DFT results

Within r²SCAN, a neutral vacancy on the indium sublattice in Ti5InGa2 [I4/mcm] (32-atom cell, from the pure elements) is found to have a formation enthalpy of 2.68 eV. A neutral vacancy on the gallium sublattice (site 3 of 3) in InGa2P3 [P2] (24-atom cell, from the pure elements) was studied in GGA-PBEsol, where its formation enthalpy equals 4.14 eV.